| compound | symmetry | functional | lowest optical phonon at the zone centre (negative if imaginary) [cm⁻¹] |
|---|---|---|---|
| ordered Ta0.5Nb0.5W | #6 | PET-OMAD-S (machine-learned potential) | 121.1 |